DFT results

| crystal | case | functional | Hirshfeld partial charge on hafnium [e] | Hirshfeld partial charge on each N(CH3)2 ligand [e] | Hirshfeld charge on the siloxide ligand [e] |
|---|---|---|---|---|---|
| gaseous Hf(NMe2)3(OSiH3) | name: tris(dimethylamido)(siloxo)hafnium | ωB97X-D3(BJ) | 0.75 | -0.14 | -0.32 |